Calculated properties

We ran DFT-PBEsol on Ca2InIO6 (R3) and found that its ΔH$_{f}$ is -1.64 eV atom⁻¹.

When SnSTe (C2/m, monoclinic) is calculated with hybrid DFT (HSE06) (remark: doubtful: it includes the strain energy of another functional's geometry), the ΔH$_{f}$ is -0.22 eV atom⁻¹.